Calculated properties

According to the bands' velocities (r²SCAN, with PBEsol's spin-orbit correction), hexagonal tantalum heminitride (P3̄1m) has an unscreened plasma frequency (r2SCAN, spin-orbit corrected where applicable) of 3.88 eV.
According to the bands' velocities (r²SCAN, with PBEsol's spin-orbit correction), Ta₃As₂Se (P6̄2m) (spin-orbit: if heavy) has an unscreened plasma frequency (r2SCAN, spin-orbit corrected where applicable) of 4.03 eV.
At the the bands' velocities (r²SCAN, with PBEsol's spin-orbit correction) level, NaSc₂Te₄ (P2/m) (spin-orbit: if heavy) shows an unscreened plasma frequency (r2SCAN, spin-orbit corrected where applicable) of 2.19 eV.
According to the bands' velocities (r²SCAN, with PBEsol's spin-orbit correction), SrW4C4 (I4/m) (spin-orbit: if heavy) has an unscreened plasma frequency (r2SCAN, spin-orbit corrected where applicable) of 2.92 eV.
According to the bands' velocities (r²SCAN, with PBEsol's spin-orbit correction), K5Li2Sr2Te3 (P-3m1) (spin-orbit: if heavy) has an unscreened plasma frequency (r2SCAN, spin-orbit corrected where applicable) of 2.45 eV.
At the the bands' velocities (r²SCAN, with PBEsol's spin-orbit correction) level, Hf2As3Se (P4mm) (spin-orbit: if heavy) shows an unscreened plasma frequency (r2SCAN, spin-orbit corrected where applicable) of 5.03 eV.
According to the bands' velocities (r²SCAN, with PBEsol's spin-orbit correction), ScHfN₂ (P4/mmm) (spin-orbit: if heavy) has an unscreened plasma frequency (r2SCAN, spin-orbit corrected where applicable) of 6.83 eV.
At the the bands' velocities (r²SCAN, with PBEsol's spin-orbit correction) level, Pt2Te3 (R-3m) shows an unscreened plasma frequency (r2SCAN, spin-orbit corrected where applicable) of 2.91 eV.
According to the bands' velocities (r²SCAN, with PBEsol's spin-orbit correction), Ta3Cr8Al (P3m1) has an unscreened plasma frequency (r2SCAN, spin-orbit corrected where applicable) of 2.82 eV.
At the the bands' velocities (r²SCAN, with PBEsol's spin-orbit correction) level, RbTi4Ge4Te4 (Cmmm) (spin-orbit: if heavy) shows an unscreened plasma frequency (r2SCAN, spin-orbit corrected where applicable) of 2.63 eV.
At the the bands' velocities (r²SCAN, with PBEsol's spin-orbit correction) level, PdPtBe4 (F222) (spin-orbit: if heavy) shows an unscreened plasma frequency (r2SCAN, spin-orbit corrected where applicable) of 4.37 eV.
At the the bands' velocities (r²SCAN, with PBEsol's spin-orbit correction) level, K₅Na₂Ca₂Te₃ (P3̄m1) (spin-orbit: if heavy) shows an unscreened plasma frequency (r2SCAN, spin-orbit corrected where applicable) of 2.69 eV.